compound; space group; case; functional; result
orthorhombic Ge3C2; Imm2; pressurized to 4 GPa; rev-vdW-DF2; density of states within about 0.2 eV of the Fermi level 0.145 states/eV per atom
orthorhombic PdCoSbAs; Pmm2; -2.4% biaxial strain parallel to (001); LAK; density of states within about 0.2 eV of the Fermi level 0.502 states/eV per atom
cubic Hg3Sb (mercury antimonide); Fm-3m; -; GGA-PBE; "density of states within about 0.2 eV of the Fermi level 0.519 states/eV per atom; mean Fermi velocity 7.273 10⁵ m/s"
cubic Ti3InN4 (titanium indium nitride); Pm-3m; -; WC; density of states within about 0.2 eV of the Fermi level 0.464 states/eV per atom
tetragonal Hf2TiVN4 (hafnium titanium vanadium nitride); P4mm; pressurized to 4 GPa; SCAN; density of states within about 0.2 eV of the Fermi level 0.479 states/eV per atom
tetragonal Ag2PdPbO4 (silver palladium lead oxide); I-4m2; pressurized to 3 GPa; GGA-PBEsol; density of states within about 0.2 eV of the Fermi level 0.433 states/eV per atom
orthorhombic ordered Hf1.5Zr0.5N; Amm2; pressurized to 20 GPa; GGA-PBEsol; density of states within about 0.2 eV of the Fermi level 0.425 states/eV per atom
ordered Ta0.5Nb0.5MoSe4; -; two-dimensional crystal; GGA-PBEsol; density of states within about 0.2 eV of the Fermi level 0.606 states/eV per atom
Na2Re2AsP; P4mm; +3% biaxial strain in the (001) plane; r²SCAN; density of states within about 0.2 eV of the Fermi level 0.528 states/eV per atom
orthorhombic Ag-In-Sn compound AgIn2Sn; Cmmm; -; revTPSS; density of states within about 0.2 eV of the Fermi level 0.457 states/eV per atom
cubic Cu-Mg compound CuMg; Pm-3m; [001]–[110] shear strain: +0.75%; r²SCAN; "density of states within about 0.2 eV of the Fermi level 0.276 states/eV per atom; mean Fermi velocity 12.05 10⁵ m/s; energy relative to the unstrained cell 0.144 meV/atom; shear stress 0.454 GPa"
monoclinic ordered IrAuGa1.5Al1.5; Pm; uniaxial [001] strain of -1.6%; GGA-PBE; density of states within about 0.2 eV of the Fermi level 0.207 states/eV per atom
Mn2Fe2PtNi5; P4mm; +1% uniaxial strain along [001], other dimensions held; r2SCAN+rVV10; "density of states within about 0.2 eV of the Fermi level 0.745 states/eV per atom; spin polarisation near the Fermi level -61.10 %; largest spin moment on one atom 3.677 μB"
GeInSbSe4; R3m; on the lattice of GeBiSbSe4; PBE+D3(BJ); density of states within about 0.2 eV of the Fermi level 0.370 states/eV per atom
CuMo3; R-3m; -; vdW-DF-cx; density of states within about 0.2 eV of the Fermi level 1.032 states/eV per atom
silicon-II; -; -; r²SCAN; "density of states within about 0.2 eV of the Fermi level 0.337 states/eV per atom; mean Fermi velocity 13.11 10⁵ m/s; energy relative to the R-3 structure 235.8 meV/atom"